First-principles data

alpha-quartz silica, complex of a Sn dopant on a Si site and the K interstitial, charge +1, atom: Sn with 4 O at 1.90 to 1.94 Å, part of the defect; PBEsol ΔSCF on r²SCAN geometries (remark: such values missed their lab check, which had only other elements); Sn 3d core-level binding energy shift relative to substitutional Sn on the Si site in charge state 0: 1.02 eV
α-alumina, Ni dopant on an Al site, M_tot = 1 μ_B at q = 0, M_tot = 2 μ_B at q = -1; HISS + one-dimensional multiphonon theory with HSE06 coupling (remark: from an extrapolated curve; other routes probably dominate; such values missed their lab check badly, and real capture can be far faster); σp (direct multiphonon, 300 K, q = -1): 4.6e-19 cm²
Ruddlesden-Popper form of Ba2ZrO4, epitaxial (001) film at 0% misfit strain, P42/ncm symmetry, axes referred to the undistorted Ruddlesden-Popper cell, a ≤ b; LDA (remark: the same calculation in r2SCAN+rVV10 missed its lab check; functionals give different space groups; r2SCAN+rVV10 missed a lab check of how strain shifts anatase's soft mode); soft-mode dielectric strength normalised to the sum over all polar phonons (E ∥ a): 0.57; b-axis soft-mode contribution normalized to the b-axis ionic dielectric constant: 0.57
amorphous mixed oxide of indium, gallium and zinc in the atomic proportions 4:2:3, In atom (bonded to 5 O; to 6 O without the defect; 2.67 Å from the defect) at an O vacancy (charge +2; the missing O was bonded to 2 In, 1 Ga and 1 Zn; nearest metals In at 2.1 Å, Zn at 2.3 Å, Ga at 2.5 Å, In at 2.7 Å and In at 3.4 Å); HSE06 on r²SCAN geometries (remark: such values missed their lab check, which had only other elements; a learned potential made the glass); C_Q (e²qQ/h) of ¹¹⁵In: 323 MHz